First-principles data

According to r2SCAN, RbClO2 (No. 63) has a Cl quadrupolar coupling magnitude of 97.8 MHz, a highest Cl NQR frequency of 50.8 MHz, a Vzz at the O nucleus of 24.6 ×10²¹ V/m², a η of the EFG at O of 0.39, an O quadrupolar coupling magnitude of 15.2 MHz and a highest O NQR frequency of 4.44 MHz.